Simulation summary

Crystal; Symmetry; System; Functional; Remark; Result
GaN(0001) carrying 3 Cl per 4 outermost Ga; -; recoil ejection of Cl from the surface, topmost Cl, bonded to 1 surface Ga atom, initial velocity along the outward normal, 1.05 nm² supercell, T = 0 K; r2SCAN+rVV10 on r2SCAN geometries; not checked against measurements; energy required to fully detach neutral Cl without re-optimisation of any atomic positions 4.44 eV
crystalline Si3Ge (P-4m2) with 3.8×10²⁰ cm⁻³ of Te impurities at 3.12% Ge-site occupancy; -; ordered alloy phase, periodic dopants in the neutral charge state, undoped r2SCAN lattice vectors, spin-orbit effects omitted; TASK on r2SCAN geometries; "the same calculation in HSE06 missed its lab check; the mass is rough, as the band is strongly mixed; the sampled k-points may miss some valleys"; "electron conductivity effective mass 0.448 m0; unscreened plasma frequency 1.52 eV"
interstitial C near the interface of nitrided SiO2 on the polar faces of 4H-SiC; -; 5.9 Å into the 4H-SiC from interface 1, the Si face, (0001), of 4H-SiC against nitrided SiO2, bonded to 1 C + 2 Si at charge +2, bonded to 1 C + 3 Si at charge -2, Fermi level at the VBM of 4H-SiC, against graphite; HISS; "one site in one model; its rebonding leaves an atom further out short of a bond; not checked against measurements"; "formation energy for a defect charge of -1 9.39 eV; formation energy for a defect charge of -2 12.36 eV"
diffusion of the interstitial F along the (101)[010] symmetric tilt grain boundary in θ-CuAl2; -; -; r2SCAN meta-GGA; "not checked against measurements; a lower structure of the clean boundary exists"; "migration energy along [010] 1.68 eV; migration energy along [-101] 1.68 eV; lowest activation energy for migration along the boundary minus that in the bulk 1.43 eV; migration barrier in the easiest direction minus the bulk's, plus the segregation energy 0.78 eV"
gaseous Sn(NEtMe)3; -; name: tris(ethylmethylamido)tin; binary-encounter-Bethe (BEB) theory on G0W0 levels//ωB97X-D3(BJ); not checked against measurements; "electron-impact total ionization cross section (TICS) at 8 eV 0.246 Å²; electron-impact total ionization cross section (TICS) at 10 eV 1.50 Å²; electron-impact total ionization cross section (TICS) at 12 eV 3.07 Å²; electron-impact total ionization cross section (TICS) at 15 eV 7.16 Å²; electron-impact total ionization cross section (TICS) at 20 eV 16.1 Å²; electron-impact total ionization cross section (TICS) at 30 eV 28.7 Å²"
an O vacancy with added N near the interface of amorphous Al2O3 on amorphous InGaZn4O7; -; 0.2 Å into the amorphous Al2O3 from interface 1; HISS; "one site in one model; a metastable level in HSE06; the defect moves or rebonds away from this site; includes a wider rearrangement of the stack; the same calculation in HSE06 missed its lab check"; E(+4/+3) − EV, with EV of amorphous InGaZn4O7 1.96 eV
amorphous mixed oxide of indium, gallium and zinc in the atomic proportions 1:3:6; -; "O atom (bonded to 1 Ga and 3 Zn; 3.22 Å from the defect) at an O vacancy (charge +2; the missing O was bonded to 1 Ga and 3 Zn; nearest metals Zn at 1.7 Å, Ga at 2.3 Å, Ga at 2.6 Å, Zn at 2.8 Å and Zn at 2.8 Å)"; r2SCAN meta-GGA; "such values missed their lab check; a learned potential made the glass; includes a lasting rearrangement of the glass; the sign means little, as η is near 1"; "¹⁷O C_Q 3.81 MHz; asymmetry parameter η of the electric field gradient tensor 0.92"
amorphous In-Zn oxide (In:Zn = 2:1); -; "O atom (bonded to 3 In and 1 Zn; 3.81 Å from the defect) at interstitial H (charge -1; as a hydroxyl; nearest metals Zn at 2.5 Å, Zn at 2.6 Å, Zn at 2.6 Å, In at 2.7 Å and In at 2.8 Å)"; r2SCAN meta-GGA; "not checked against measurements; a learned potential made the glass; it may ionize in a larger cell; metals trap two of the electrons, and in HSE06 such forms are almost never as stable as charge +1; without the cell's charged background, about 0.2 eV higher per unit of positive charge; with the core hole its sign may differ"; "ΔEB(O 1s, initial state) with respect to the pristine-film O average -0.01 eV; defect-induced initial-state shift in the O 1s binding energy of the same atom 0.02 eV"
Co in place of Ni at the Σ = 5 (210) symmetric tilt grain boundary (tilt axis [001]) in fluorite NiSi2; -; 1 solute atom per 1.30 nm²; DFT (PBEsol); "not checked against measurements; the cut leaves faces that lie above the crystal's plain ones"; Rice-Wang change in cleavage work per impurity atom (negative when embrittling), impurity at its minimum-energy site on either cleaved surface 0.39 eV
Ho-doped tetragonal (P42/nmc) ZrO2 with Ho on 12.5% of cation sites and compensating vacancies on 3.12% of O sites; -; unstressed, disorder represented by a single Zr28Ho4O62 quasirandom cell; r2SCAN meta-GGA; the same calculation in r2SCAN+rVV10 missed its lab check; "one third of the trace of the static dielectric tensor at fixed strain 35.7; smallest principal static relative permittivity, strain-clamped 29.4; ε2^S (static, ε1^S ≤ ε2^S ≤ ε3^S, principal values) 35.9; largest principal low-frequency dielectric constant, clamped (fixed strain) 41.7"
bixbyite Y2O3; -; (F_O–Ge_Y) defect complex, charge -1, spin 1/2, on the Y site with 6 O at a mean 2.28 Å, about C1 symmetry, nucleus: O with 3 Y at 2.18 to 2.20 Å, 3.18 Å from the atom with the most spin; r2SCAN on HSE06 geometries; -; "¹⁷O nuclear quadrupole coupling e²Qq/h 0.81 MHz; spin-up minus spin-down electron count in the atom's Voronoi cell 0.026 electrons"
low-density non-crystalline InGaZnO4 (mass density 4.75 g/cm³); -; "O atom (neighbours Zn at 1.89 Å (which has 3 O), Zn at 1.96 Å (4 O), Zn at 2.00 Å (4 O), Zn at 2.04 Å (4 O); 2.74 Å from the defect) at an O vacancy (charge +2; the missing O was bonded to 1 In and 3 Zn; nearest metals Zn at 2.0 Å, Zn at 2.5 Å, In at 2.5 Å, Zn at 2.9 Å and Zn at 3.2 Å)"; LAK on r2SCAN geometries; "such values missed their lab check; a learned potential made the glass"; "¹⁷O C_Q 2.24 MHz; asymmetry parameter η of the electric field gradient tensor 0.57"
argutite (GeO2); -; As_Ge, charge 0, spin 1/2, about D2h symmetry, nucleus: As with 6 O at 1.93 to 1.96 Å, part of the defect and with the most spin; r2SCAN on HSE06 geometries; "this charge is never the stable one; the sign means little, as η is near 1"; ⁷⁵As NQCC -23.2 MHz
hexagonal La2O3; -; C_O, spin magnetic moments of 2 and 1 μB in charge states +2 and +1, respectively; r2SCAN meta-GGA; "one charge is never the lowest (negative U); such values missed their lab check"; emission bandwidth at 0 K for electron capture by a center of charge +2 0.44 eV
AlSb (aluminum antimonide); F-43m, no. 216; under uniaxial tension along [111], all other stress components relaxed; r2SCAN meta-GGA; -; "dilatation at 1% applied strain in tension 0.6 %; dilatation at 2.5% applied strain in tension 1.5 %; dilatation at 5% applied strain in tension 3.1 %; dilatation at 7.5% applied strain in tension 4.9 %; dilatation at 10% applied strain in tension 6.7 %; dilatation at 12.5% applied strain in tension 8.7 %"
bulk LiF; Fm-3m; etch reaction LiF(s) + en(g) → LiF(en)(g) (en = ethylenediamine); rev-vdW-DF2//r2SCAN+rVV10; only r2SCAN+rVV10 has a lab check's verdict; overall reaction energy, normalised to the number of atoms removed 1.44 eV
first-order saddle point on the gas-phase protolysis pathway from WCl6 + PH3 to W(PH2)Cl5 + HCl; -; via the spin-singlet route; ωB97X-D3(BJ); -; "r(W–Cl) for the bond being broken 2.72 angstrom; MBO of the breaking W–Cl bond 0.50; r(H–P) for the bond being broken 1.84 angstrom; MBO of the breaking H–P bond 0.30; interatomic distance R(W-P) of the incipient bond 2.57 angstrom; Mayer bond order of the developing tungsten–phosphorus bond 0.86"
cubic Sc2O3; -; Al–vacancy pair moving on the Sc sublattice, path: the lowest for long-range travel, charge -3; HSE06 hybrid DFT; "the pair may not be bound; not checked against measurements"; E_mig 2.15 eV
otherwise H-terminated Ge(001)-(2×1); -; "reaction SnCl3* + H* → SnCl2* + HCl(g) (elimination from an adsorbed fragment; the group's Cl leaves with the other site's H) at the two atoms of one dimer (Ge-SnCl3 and Ge-H), cell cross-section 2.56 nm² parallel to the surface"; HSE06-D3(BJ)//r2SCAN+rVV10 with a ωB97M-V cluster correction; "not checked against measurements; no saddle was found; the path's product lies well above the lowest; the surface rearranged as it relaxed"; activation energy 2.25 eV
Sc at the Mo/α-Al2O3 coincidence phase boundary, (110) plane of Mo against the Al-terminated (0001) plane of α-Al2O3; -; preferred site, area per solute 0.77 nm², surface cell ratio 11:4, relative rotation 7.1°, residual Al2O3 strain 2.4% / -3.9%; r2SCAN meta-GGA; an idealized interface, with no sites tried inside the Al2O3; "shortest Sc-O distance from the solute 1.95 angstrom; atoms-in-molecules (AIM) charge of the Sc solute atom 1.80 e; Voronoi cell volume of the Sc solute 14.2 Å³"
dangling bond of N3≡Si• type near the Si3N4 interface with both polar faces of Al0.25Ga0.75N; -; 1.0 Å into the amorphous Si3N4 from interface 2, the N face, (000-1), of Al0.25Ga0.75N against Si3N4, total charge 0, reaction: Si-H + HF → Si-F + H2; RPBE + transition-state theory with a kT/h prefactor; "one path at one site in one model; not checked against measurements"; "log10(kf/s⁻¹) with zero-point energy correction at 125 °C -9.0; log10(kf/s⁻¹) with zero-point energy correction at 400 °C 0.2; decadic logarithm of the ZPVE-corrected rate constant of the reverse reaction in s⁻¹ at 125 °C -5.6; decadic logarithm of the ZPVE-corrected rate constant of the reverse reaction in s⁻¹ at 400 °C 2.2"
F-43m phase of ZnSe with N-for-Se substitution at 6.25% of the Se positions (doping level 1.4×10²¹ cm⁻³); -; periodic dopants in charge state q = 0, undoped lattice parameters from r2SCAN, w/o SOC; HSE06 on r2SCAN geometries; not checked against measurements; "penetration of the Fermi level into the valence band 0.219 eV; EC − EF 2.324 eV"
gaseous Ag(CNMe); -; name: (methyl isocyanide)silver; binary-encounter-Bethe (BEB) theory on G0W0 levels//ωB97X-D3(BJ); not checked against measurements; "electron-impact total ionization cross section (TICS) at 50 eV 13.0 Å²; electron-impact total ionization cross section (TICS) at 70 eV 13.5 Å²; electron-impact total ionization cross section (TICS) at 100 eV 13.2 Å²; electron-impact total ionization cross section (TICS) at 200 eV 10.7 Å²; electron-impact total ionization cross section (TICS) at 500 eV 6.50 Å²; electron-impact total ionization cross section (TICS) at 1000 eV 4.00 Å²"
Si2N2O; Cmc2_1, no. 36; Cr_Si, spin magnetic moments of 2 and 3 μB in charge states 0 and -1, respectively; HSE06 hybrid DFT; -; "ε(0/-1) − Ev 3.30 eV; Ec − ε(0/-1) 3.30 eV"